Calculated properties

L10 PdAu (P4/mmm) was studied in GGA-PBE, where its energy of mixing from Au and Pd in the Fm-3m structure equals -79.47 meV/atom.